{"formula": "hydroxylated monoclinic HfO2(-111), with 2.3 terminal OH and 2.3 bridging OH per nm²", "case": "surface Hf atom (bonded to 6 O, and to F of the adsorbate; 1.8 Å below the adsorbate-free surface's top heavy atom; one of 2 alike) beside intact adsorbed TiF4, coverage 0.76 per nm²", "xc": "PBEsol ΔSCF on r²SCAN+rVV10 geometries", "remark": "its lab check passed, but had no case like this; less sure for a transition metal in a compound", "Hf 4f7/2 CLS relative to the substrate component [eV]": 0.19}